## InBi in P4/nmm
PBE results
energy of formation: 0.00 eV/atom